Compound & System & Method & Remark & Result \\
\hline
amorphous mixed oxide of indium, gallium and zinc in the atomic proportions 2:1:1 & O atom (bonded to 3 In; 3.77 Å from the defect) at interstitial H (charge +1; as a hydroxyl; nearest metals Zn at 2.2 Å, Ga at 2.4 Å, Zn at 2.4 Å, In at 2.6 Å and In at 2.8 Å) & HSE06 on r2SCAN geometries & such values missed their lab check; a learned potential made the glass & quadrupole coupling C_Q of ¹⁷O 4.62 MHz \\
bond cleavage in TaNF$_2$* yielding TaNF* + F* on ε-TaN(10-11) terminated by N atoms & - & optB88-vdW//rev-vdW-DF2 & this method puts whole depositions too far uphill & reaction energy (each species adsorbed separately) -0.12 eV \\
unsupported monoclinic θ-Al$_2$O$_3$(001) film (C2/m, 6 cation layers) & indexed on a 11.8 × 2.9 × 5.6 Å cell, 2×1 cell, with 1 × (O replaced by 2 Cl) on each face per 34 Å² cell & r2SCAN+rVV10 & not checked against measurements & mean cation Bader charge in cation layer 1 (counted from the surface, mean of both faces) 2.49 e; mean cation Bader charge in cation layer 2 (counted from the surface, mean of both faces) 2.50 e; mean cation Bader charge in cation layer 3 (counted from the surface, mean of both faces) 2.50 e \\
monolayer MoS$_2$ with F_S substitutions at a density of 8.6 nm⁻² & surface unit cell of 1.40 nm² & r2SCAN+rVV10 & a rebuilt layer, which a real surface needn't reach; from a provisional projection & mean F-Mo ICOHP (added F bonded to 3 Mo) -1.94 eV; mean F-Mo bond order ICOBI (added F bonded to 3 Mo) 0.21 \\
V_N at a (21-30) 180° domain wall in wurtzite GaN & IDB* model, kink interval 2½ cells, step mechanism: kink motion, charge: +1, wall area per defect: 87 Å² & LDA on r2SCAN+rVV10 geometries & not checked against measurements; uncorrected for its images' field, which can attract the wall & binding energy to the wall (positive if they attract) 0.304 eV; size of its energy difference between the two domains 0.001 eV \\
F-covered Ge(111) & reaction H2(g) + F* → H* + HF(g) (exchange with a surface group; the two bonds swap partners) at a surface Ge atom, 1.25 nm² cell & RPBE//r2SCAN+rVV10 & not checked against measurements & adsorption energy before reaction (negative if bound) 0.01 eV; reaction energy (from the separated reactants to the separated products) 0.04 eV \\
cyclo[C(CH$_2$CH$_3$)CH$_2$CH$_2$CH$_2$CH$_2$]* → cyclo[C(CH$_2$CH$_3$)CH$_2$CH$_2$CH$_2$CH]* + H* on the Si-terminated (111) surface of NiSi$_2$ & - & r2SCAN+rVV10//rev-vdW-DF2 & not checked against measurements & reaction energy (each species adsorbed separately) 0.29 eV \\
free-standing (010) slab of monoclinic (P21/c) Hf$_{0.5}$Zr$_{0.5}$O$_2$ with 6 cation layers & alternating Hf and Zr planes, bare surfaces & r2SCAN+rVV10 & the same calculation in HSE06 missed its lab check; the k-mesh can miss a band edge & ionisation energy (from the bulk band edge, mean of both faces) 8.16 eV \\